Computed values

According to LAK, tetragonal AlIn₂NSb₂ (I4̄m2, No. 119) (-2% equibiaxial strain in (001)) (remark: doubtful) has a strain energy of 6.273 meV per atom.
At the PET-OMat-S (machine-learned potential) level, rhombohedral CdCaF₄ (R3̄m, No. 166) (+1.5% equibiaxial strain in (101̄0)) shows a strain energy of 2.134 meV per atom and an average in-plane stress (tensile positive) of 1.652 GPa.
At the BKS (force field) level, beta-quartz silicon(IV) oxide (+2% equibiaxial strain in (0001)) shows a strain energy of 5.303 meV per atom and an average in-plane stress (tensile positive) of 3.078 GPa.
At the GFN1-xTB (tight binding) level, monoclinic SnGa₄O₈ (C2/m, No. 12) (+3% equibiaxial strain in (100)) shows a strain energy of 14.67 meV per atom and an average in-plane stress (tensile positive) of 6.574 GPa.
According to PET-OMat-S (machine-learned potential), paraelectric lithium metaniobate (+1% equibiaxial strain in (112̄0)) has a strain energy of 2.043 meV per atom and an average in-plane stress (tensile positive) of 2.918 GPa.
According to MACE-MPA-0 (machine-learned potential), cubic RuTiBa₂O₆ (Fm3̄m, No. 225) (sheared by +4.5% between the [110] and [001] axes) has a strain energy of 7.721 meV per atom and a shearing stress of 4.162 GPa.
According to GFN1-xTB (tight binding), rhombohedral B₅P₃As₂ (R3m, No. 160) (-1.5% [0001] uniaxial strain) has a strain energy of 3.147 meV per atom and a stress along the uniaxial loading direction (positive for tension) of -5.460 GPa.
At the MACE-MPA-0 (machine-learned potential) level, rhombohedral ordered Sn₀.₅Ge₀.₅ (R3m, No. 160) (-0.8% equibiaxial strain in (0001)) shows a strain energy of 0.917 meV per atom and an average in-plane stress (tensile positive) of -0.640 GPa.
According to Stillinger-Weber (force field), HgZnSSe (R3m) (+1% biaxial strain in the (0001) plane) has a strain energy of 1.678 meV per atom and an average in-plane stress (tensile positive) of 1.153 GPa.
At the PET-OMat-S (machine-learned potential) level, TlSe-type In₀.₅Ga₀.₅Se (I4/mcm, No. 140) (-0.75% equibiaxial strain in (110)) shows a strain energy of 0.505 meV per atom and an average in-plane stress (tensile positive) of -0.427 GPa.
At the DFT (PBE) level, tetragonal PbZrS (P4/nmm, No. 129) (-4.5% equibiaxial strain in (001)) (remark: doubtful: it includes the strain energy of another functional's geometry) shows a strain energy of 110.8 meV per atom.
According to PET-OMat-S (machine-learned potential), cubic niobium iron antimonide (F4̄3m, No. 216) (+4.5% [001] uniaxial strain, lateral dimensions fixed) has a strain energy of 30.32 meV per atom and a stress along the uniaxial loading direction (positive for tension) of 12.04 GPa.
According to MACE-MPA-0 (machine-learned potential), B32 lithium aluminide (+2% equibiaxial strain in (111)) has a strain energy of 5.028 meV per atom and an average in-plane stress (tensile positive) of 2.432 GPa.
At the DFT (PBEsol) level, monoclinic GaScO₃ (C2/m, No. 12) (sheared by +1.12% between the [001] and [010] axes) shows a strain energy of 0.278 meV per atom and a shearing stress of 0.654 GPa.
According to MACE-MPA-0 (machine-learned potential), In2GeSiO7 (Cm) (-3% biaxial strain in the (001) plane) has a strain energy of 11.47 meV per atom and an average in-plane stress (tensile positive) of -4.663 GPa.
According to PET-OMAD-S (machine-learned potential), AuSn4 (Ccce) (+2.4% uniaxial strain along [001], other dimensions held) has a strain energy of 3.760 meV per atom and a stress along the uniaxial loading direction (positive for tension) of 1.947 GPa.
According to rSCAN, baddeleyite-type titanium(IV) oxide (+3% equibiaxial strain in (100)) (remark: doubtful: it includes the strain energy of another functional's geometry) has a strain energy of 15.00 meV per atom.
According to DFT (PBEsol), fluorite cadmium difluoride (-3.6% equibiaxial strain in (001)) has a strain energy of 21.68 meV per atom and an average in-plane stress (tensile positive) of -7.611 GPa.
According to DFT (PBE), Ba2HfZrO6 (P4/mmm) (+0.75% uniaxial strain along [001]) has a strain energy of 0.674 meV per atom and a stress along the uniaxial loading direction (positive for tension) of 1.890 GPa.
At the DFT (PBE) level, rhombohedral Sn₃ZrS₈ (R3̄m, No. 166) (+0.8% [0001] uniaxial strain) shows a strain energy of 0.336 meV per atom, a stress along the uniaxial loading direction (positive for tension) of 0.548 GPa and a harmonic average of the effective mass of holes over crystal directions of 1.011 m0.
At the DFT (PBE) level, orthorhombic YRbOTe (Pmm2, No. 25) (-1.5% equibiaxial strain in (001)) shows a strain energy of 1.758 meV per atom and an average in-plane stress (tensile positive) of -0.563 GPa.
According to rev-vdW-DF2, hexagonal boron nitride (+1.5% [0001] uniaxial strain) has a strain energy of 0.089 meV per atom and a stress along the uniaxial loading direction (positive for tension) of 0.492 GPa.
According to MACE-MPA-0 (machine-learned potential), orthorhombic Sn₈AuNi (C222, No. 21) (+1% equibiaxial strain in (001)) has a strain energy of 1.342 meV per atom and an average in-plane stress (tensile positive) of 0.862 GPa.
At the PET-OMat-S (machine-learned potential) level, fluorite-type CuAl₂ (-3% equibiaxial strain in (001)) shows a strain energy of 14.06 meV per atom and an average in-plane stress (tensile positive) of -4.839 GPa.